{"formula": "Co₃MnH₄", "sg": "Pm-3m", "xc": "DFT-r2SCAN", "heat of formation [eV per atom]": -0.01}
{"formula": "barium pyroselenite", "sg": "P2₁/c", "xc": "DFT-r2SCAN", "effective electron mass in the a direction [mₑ]": 0.83, "electron effective mass perpendicular to the ab plane [mₑ]": 13, "electron mass parallel to the b-axis [mₑ]": 32}